DFT results

With PET-OMat-S (machine-learned potential), we obtain for TaVTi2O8 in Immm a highest Gamma-point phonon wavenumber of the calculated cell of 791.2 cm^-1 and an energy relative to the composition-weighted average of TaTiO4 and VTiO4 in their Cmmm forms of -110.1 meV atom⁻¹.